DFT results

Q: What does LDA give for ordered Ga$_{0.5}$Al$_{0.5}$Bi (#115) (+1% [001] uniaxial strain)?
A: The softest optical mode frequency at q = 0 (negative if unstable) is 36.67 cm^-1.

Q: What does LDA give for ScBP$_{2}$ (#156)?
A: The softest optical mode frequency at q = 0 (negative if unstable) is -113.7 cm^-1.

Task: estimate the PET-OMat-S+D3(BJ) (machine-learned potential) result for HfZrSnSe$_{6}$ (#156).
Answer: softest optical mode frequency at q = 0 (negative if unstable) 21.12 cm^-1

Q: What does GGA-PBE give for Li$_{3}$AgCl$_{3}$Br (#107) ([110] axis strained by +2%, remaining dimensions unchanged)?
A: The softest optical mode frequency at q = 0 (negative if unstable) is 42.95 cm^-1 and the relative permittivity ε$_{r}$ (electronic contribution, averaged over directions) is 3.328.

Q: What does MACE-MPA-0 (machine-learned potential) give for ordered Si$_{0.5}$Ge$_{0.5}$ (#40) (+1% [010] uniaxial strain)?
A: The softest optical mode frequency at q = 0 (negative if unstable) is 83.17 cm^-1.

Q: What does GGA-PBEsol give for wurtzite cadmium sulphide (#186) (+2% [11$\bar{2}$0] uniaxial strain)?
A: The softest optical mode frequency at q = 0 (negative if unstable) is 41.71 cm^-1.

Task: estimate the PET-OMat-S (machine-learned potential) result for CuAu-I Ga$_{0.5}$Al$_{0.5}$As (-1% [001] uniaxial strain).
Answer: softest optical mode frequency at q = 0 (negative if unstable) 85.22 cm^-1

Task: estimate the PET-OMat-S (machine-learned potential) result for MnFe$_{4}$ (#139).
Answer: softest optical mode frequency at q = 0 (negative if unstable) 122.7 cm^-1

Q: What does SevenNet-l3i5 (machine-learned potential) give for Pb$_{2}$TiMnO$_{6}$ (#123)?
A: The softest optical mode frequency at q = 0 (negative if unstable) is -107.4 cm^-1.

Task: estimate the PBE+D3(BJ) result for RbCdBr$_{3}$ (rubidium cadmium bromide) (#221).
Answer: softest optical mode frequency at q = 0 (negative if unstable) 29.79 cm^-1

Task: estimate the LDA result for WS$_{2}$ (tungsten disulphide) (#194) (+2% biaxial strain in (0001), no Poisson relaxation).
Answer: softest optical mode frequency at q = 0 (negative if unstable) 30.47 cm^-1

Task: estimate the MACE-MPA-0+D3(BJ) (machine-learned potential) result for BaSnTi$_{2}$O$_{6}$ (#107) (remark: doubtful: it relaxed to a cell whose proportions differ from the given one's by over 8%).
Answer: softest optical mode frequency at q = 0 (negative if unstable) 99.75 cm^-1